The Al_Y defect in C-type yttrium oxide (on Y bonded to 6 O at 2.28 Å on average, magnetization 0 μB per cell at charge 0 and 1 μB per cell at charge -1) was studied in HSE06, where its acceptor ionization energy (0/−) equals 5.31 eV and its E_CBM - E(0/−) equals 0.35 eV.
Hᵢ–La_Zr in ordered Hf₀.₅Zr₀.₅O₂ [Pc] (polar orthorhombic phase, Hf and Zr in alternate (001) planes, charge 0, C1 symmetry, atom: the defect's H, with 1 O, 1 Hf, 1 Zr and 1 La as neighbours) was studied in r²SCAN, where its highest single-atom vibrational wavenumber with all other atoms frozen equals 3487 cm^-1, its Einstein wavenumber along the intermediate principal axis (all other atoms fixed) equals 912 cm^-1 and its lowest principal Einstein frequency of the atom with the rest of the lattice held fixed equals 654 cm^-1.
Within transition-state theory on RPBE//r2SCAN+rVV10, the etch step (*O)3SiF + HF(g) + H2O(g) → (*O)2SiF2 + *OH + H2O(g) (HF breaking the Si-O back bond, with H2O as the proton's relay; biaxially strained by -4%) on α-cristobalite SiO2(101) with 4.9 single silanols per nm² (1.50 nm² cell) (remark: r2SCAN+rVV10 missed its lab check on barriers) is found to have a log10 k (k in s⁻¹, reaction from the adsorbed state, 25 °C) of -17.9, a log10 k (k in s⁻¹, reaction from the adsorbed state, 250 °C) of -5.1 and a log10 k (k in s⁻¹, reaction from the adsorbed state, 600 °C) of 1.7.
Within RPBE//rev-vdW-DF2, CH₃CH₂OH(ads) → CH₂CH₂OH(ads) + H(ads) on Me-amd-precovered (3.1 nm⁻²) Ru(0001) (1.59 nm² cell, Me-amd: N,N'-dimethylacetamidinate) (remark: the reactant is unbound in this method, so this means little) is found to have an E_TS − E_IS, with the adsorbed reactant as initial state of 1.82 eV.